H solute atom at the [1-10]-axis Σ11 symmetric tilt CSL boundary on the (113) plane of fcc Cu, one solute atom per 0.85 nm² by PBEsol (remark: the same calculation in r2SCAN missed its lab check) -> solute trapping energy at the most stable trap site relative to an interstitial site in bulk Cu, negative if trapped -0.10 eV